Computed values

| Crystal | Space group | System | Theory | Mean atomic volume [A^3/atom] |
|---|---|---|---|---|
| cubic NaRa2O6Br | No. 225 | -1% biaxial strain parallel to (001) | DFT (PBEsol) | 14 |
| Be3Hg5S6Se2 | P3m1 | - | r2SCAN meta-GGA | 22 |
| monoclinic Mg2ZnC3N6 | No. 12 | at 16 GPa | MACE-MPA-0 (machine-learned potential) | 10 |
| Cr6PdPtN2 | Fm-3m | - | r2SCAN+rVV10 | 11 |